Calculated properties

| Crystal | Symmetry | System | Functional | Result |
|---|---|---|---|---|
| trigonal Mg3Pd4Ga2 | P-3m1 | +1.2% (0001) biaxial strain | MACE-MPA-0 (machine-learned potential) | energy relative to the unstrained cell 2.949 meV/atom; mean in-plane stress, positive in tension 2.423 GPa |
| tetragonal MnCo2InN | P4/mmm | uniaxially strained by +1.6% along [001], zero transverse strain | HSE06 hybrid DFT | largest spin moment on one atom 3.688 μB |
| hexagonal Ca3Ag3SbP2 | P-6 | lattice parameters set to Ca3Ag3AsP2 values | WC | computed band gap 0.0 eV |
| orthorhombic Mg5TeSe4 | Immm | - | vdW-DF-cx | shear modulus (Hill average) 39.84 GPa; Young's modulus (Hill average) 96.54 GPa; Poisson's ratio (Hill average) 0.212; longitudinal speed of sound in a polycrystal 5.066 km/s; transverse speed of sound in a polycrystal 3.063 km/s |